First-principles data

An H atom (of a hydroxyl; nearest O at 0.978 and 2.25 Å; its O has Ga at 1.93 Å (which has 4 O), Ga at 1.95 Å (5 O)) at interstitial H (charge +1; as a hydroxyl; nearest metals Ga at 2.4 Å, Ga at 2.5 Å, Zn at 2.7 Å, Ga at 3.0 Å and Ga at 3.1 Å) in non-crystalline InGaZnO4 was studied in LAK on r²SCAN geometries (remark: such values missed their lab check, which had only other elements; a learned potential made the glass), where its ²H quadrupole coupling C_Q (eQV_zz/h) equals 0.260 MHz and its quadrupolar asymmetry equals 0.09.